With r²SCAN+rVV10, we obtain for In4V2O7 in P-3m1 a net moment of 0.00 μB/atom.
Calculations on L12 LaSn3 with r2SCAN yield an energy of formation of -0.56 eV/atom. In the lab, it shows a formation enthalpy of -253 kJ/mol (AuCu3 type, 298 K, calorimetry).
Calculations on HI in P-4 with r²SCAN+rVV10 yield a density of 3.74 g/cm³ and a cohesive energy of 1.87 eV/atom. Measurements on HI (phase not stated) find a density of 3.58 g/cm³ (corrected to 0 K).
Calculations on PbInTe2 in R-3m with PBE yield a density of 7.22 g/cm³, an energy above competing phases of 58 meV/atom, a cohesive energy of 2.84 eV/atom and a states at Fermi level of 0.53 per eV per atom.
With HSE06, we obtain for Li3AgBr4 in Pm-3m a calculated band gap of 2.58 eV.
Calculations on Pt2GaAl3 in Pn-3m with r²SCAN+rVV10 yield a density of 8.77 g/cm³, an energy above competing phases of 27 meV/atom, a cohesive energy of 5.27 eV/atom and a states at Fermi level of 0.39 per eV per atom.
With r²SCAN, for the best-conducting or the mean polarisation, we obtain for W4Mo in I4/m (wavelength: 633, thickness: 10) an energy of the lowest plasmon for the best-conducting or the mean polarisation of 10.48 eV.
With r²SCAN+rVV10, we obtain for Sc6CoTe2 in P-62m a density of 5.03 g/cm³, an energy above competing phases of -7 meV/atom, a cohesive energy of 4.63 eV/atom and a states at Fermi level of 0.96 per eV per atom.